DFT results

- ordered Sn0.125Ge0.875Se (space group Pm), V(Se)× (site 8 of 8), 32-atom simulation cell, with respect to the elemental phases: HSE06 hybrid DFT (remark: doubtful: it includes the strain energy of another functional's geometry) formation energy 2.54 eV
- Co3Ga3Ge (space group R-3m), Co(Ga)×, 28-atom simulation cell, with respect to the elemental phases: HSE06 hybrid DFT (remark: doubtful: it includes the strain energy of another functional's geometry) formation energy -0.09 eV